DFT results

With DFT-PBEsol, we obtain for Al8P4Sb3As (space group R3m) (-1.5% biaxial strain parallel to (0001)) a strain along the (0001) plane normal of 0.828 %.